Computed values

crystal; system; method; remark; result
HfO2(-111) (monoclinic, fluorinated, F coverage 18.3 nm⁻²); "surface Hf atom (bonded to 3 O and 4 F, and to O of the adsorbate; 2.1 Å below the adsorbate-free surface's top heavy atom) beside intact adsorbed CF3COOH, coverage 0.76 per nm²"; r2SCAN+rVV10; "the surface is metastable, as it has a lower form; a bond of the surface opens"; "distance from Hf to its nearest bonded O neighbour 1.96 Å; longest Hf-O bond distance 2.29 Å; distance from Hf to its nearest bonded F neighbour 2.05 Å; longest Hf-F bond distance 2.39 Å; r(Hf_surf–O_ads) 2.24 Å"
Pd_5 on the (101) surface of α-cristobalite SiO2 bearing 4.9 F atoms per nm²; lowest form found, unreacted with the surface; rev-vdW-DF2; "the same calculation in r2SCAN+rVV10 missed its lab check; an atom lies within the surface"; "island binding energy per atom with respect to well-separated adatoms (> 0 if bound) 1.35 eV; E_(N−1) + E_1 − E_N (adsorbed clusters and isolated adatom) 1.80 eV"